Q: What does optB88-vdW give for the ZrMoSi(001) surface (Pnma, no. 62) (16.3 Å slab) (remark: doubtful: it includes the strain energy of another functional's geometry)?
A: The surface energy per unit area is 2.51 J/m².

Task: estimate the GGA-PBEsol result for Ta₃Pd₂ (I4/mmm, no. 139).
Answer: single-crystal elastic constant C33 293.4 GPa, single-crystal elastic constant C44 107.6 GPa and Poisson's ratio from the Hill-averaged bulk and shear moduli 0.351

Task: estimate the r2SCAN+D3(BJ) result for the Rh₈Cu(100) surface (I4/mmm, no. 139) (8.0 Å slab).
Answer: surface energy per unit area 3.01 J/m²

Task: estimate the rVV10 result for an atomically thin sheet of CuAsSe₂ (Pnma, no. 62) (1-layer-thick film).
Answer: energy of cleavage 0.64 J/m²

Q: What does HSE06 hybrid DFT give for the point defect Ag_Cu (q = 0) in AgCu₂VSe₄ (P4̄2m, no. 111) (pure-element reservoirs, 32-atom supercell) (remark: doubtful: it includes the strain energy of another functional's geometry)?
A: The E_form is 0.77 eV.

Task: estimate the BEEF-vdW result for In₄AlP₂As₃ (Imm2, no. 44).
Answer: theoretical maximum gap around the Fermi energy 0.389 eV and theoretical energy separation between the highest filled and lowest empty states 0.389 eV

Task: estimate the r2SCAN meta-GGA result for Cu substituting for Co in La3CoSn (Pm-3m) (1 in 8).
Answer: D(E) averaged from about 0.4 eV below to about 0.4 eV above EF 0.660 states/eV per atom

Q: What does BLYP give for the K₃CrH₆(110) surface (Fm3̄m, no. 225) (11.9 Å slab)?
A: The magnetization M is 0.30 Bohr magnetons per atom.